DFT results

| Crystal | Symmetry | System | Theory | Remark | Result |
|---|---|---|---|---|---|
| NiCp2 adsorbed on Si(100)-(2×1), with one OH and one H on each dimer, and every OH on the same side of the row | - | coverage 0.85 per nm², reacted: 2 of its C on 1 Si, inserted into a surface bond, and in the adsorbate 2 Ni-C bonds opened, and in the surface 1 Si-Si bond opened | RPBE-D3//r²SCAN+rVV10 | not checked against measurements; other products may be lower | adsorption energy of the reacted state relative to the gas-phase molecule (negative if exothermic) -0.94 eV |
| gas-phase negative ion formation via e⁻ + CH2Cl → CH2 + Cl⁻ | - | - | ωB97M-V//ωB97X-D3(BJ) | not checked against measurements | thermodynamic energy threshold E_thr at 0 K 0.52 eV |
| BBB adsorbed on the Co/Si termination of CoSi(100) | - | - | r²SCAN+rVV10//rev-vdW-DF2 | the same calculation in rev-vdW-DF2 missed its lab check; the surface itself rearranges; an adsorbed atom has sunk below the surface; the slab's lower magnetic state isn't used | ΔE_form (ref. BH3(g) and H2(g)) -1.93 eV |
| MgNiGe | Pnma | relaxed using the r2SCAN functional, b the shortest axis and c the longest | r²SCAN with spin–orbit coupling | - | average Fermi velocity 6.03 ×10⁵ m/s |
| In in place of one Cu atom in the top plane of the Cu(111) surface | - | - | rev-vdW-DF2 | - | height h of In above the top atoms of the bare surface 0.69 Å; shift of In from its lattice site 0.69 Å; shortest d(In–Cu) 2.67 Å; Bader charge of the indium atom 0.32 e; Δr_max (host atoms) 0.04 Å |
| [CoF6]³⁻ in aqueous solution | - | octahedral structure, 2S + 1 = 1 | B3LYP-D4/C-PCM with no outer waters | a species may have a lower form | ZPE 30.1 kJ mol⁻¹; harmonic wavenumber of the symmetric Co–ligand stretch 477 cm^-1; ligancy of Co 6 |
| Si(CH3)2(OC(CH3)(CHC(CH3)(O)))/Ru(0001) adsorption system | - | - | r²SCAN+rVV10//rev-vdW-DF2 | the same calculation in rev-vdW-DF2 missed its lab check | E_f (vs. CH4(g), H2O(g), SiH4(g), H2(g)) 2.66 eV |
| low-density a-InGaZnO4 (ρ = 4.75 g/cm³) | - | Ga atom (with a share of the trapped electrons; neighbours O at 1.89, 1.93 and 1.94 Å; nearest metal Zn at 2.82 Å; 1.9 Å from the defect) at an O vacancy (charge 0; the missing O was bonded to 2 In, 1 Ga and 1 Zn; nearest metals Zn at 1.8 Å, Ga at 1.9 Å, In at 2.6 Å, In at 2.6 Å and Ga at 3.3 Å) | HSE06 on r²SCAN geometries | such values missed their lab check; a learned potential made the glass; the sign means little, as η is near 1 | ⁷¹Ga NMR quadrupolar coupling parameter C_Q -13.3 MHz; electric field gradient asymmetry parameter 1 |
| the aqueous cleavage of the Hf-O bond of Hf(OH)3-OZr(OH)3 (a cluster model of doped or mixed HfO2) by HF2⁻ | - | 3 further explicit waters, etchant at 1 mol/L, a path on which the metal first binds the new group | B3LYP-D4/C-PCM | this method missed its lab check; the metal has fewer neighbors than in many solids, so may react far more easily than its film; the metal may hold too few waters; ωB97M-V's barriers on metals are below measured ones; forms with a further bridge, which can be much lower, were left out | Gibbs free energy increase at 25 °C between the two points that define the ωB97M-V barrier 51.4 kJ mol⁻¹ |
| PH3 adsorbed on bare monoclinic ZrO2(-111) | - | coverage 0.75 per nm², intact | RPA+rSE@PBEsol//r²SCAN+rVV10 | not checked against measurements | ΔE_ads (negative means binding) -0.74 eV |
| gaseous ZrCp(NH2) | - | name: amido(cyclopentadienyl)zirconium | ωB97M-V//ωB97X-D3(BJ) | not checked against measurements; a ground state's spin is unsure | adiabatic EA 0.39 eV; vertical electron detachment energy of the anion 0.40 eV |
| Mo(CO)6 on non-crystalline Si3N4 with surface densities of 4.3 NH2 and 4.3 NH per nm² | - | molecular adsorption, coverage 0.86 nm⁻² | r²SCAN+rVV10 | one small patch, and a learned potential made the glass; the surface is metastable, as it has a lower form; at best metastable, as a reacted form is lower in r2SCAN+rVV10 | closest H···O hydrogen-bonding contact, surface N-H as donor 2.26 Å; largest change in Mo–C bond distance upon adsorption 0.011 Å |